Calculated properties

DFT-r2SCAN predicts that tetragonal La4SbTe7 (P-4m2) (remark: doubtful) has a density of states within about 0.4 eV of the Fermi energy of 0.179 states/eV per atom.